First-principles data

| crystal | space group | functional | compression modulus [GPa] |
|---|---|---|---|
| Sr2FeO3 | Immm | DFT (r2SCAN) | 105 |
| Sc4Bi3Se | No. 65 | DFT (PBEsol) | 69 |
| Li2Cr2O7 | C2/c | DFT (r2SCAN) | 36 |
| Ba3Sc2WO9 | No. 164 | DFT (r2SCAN) | 143 |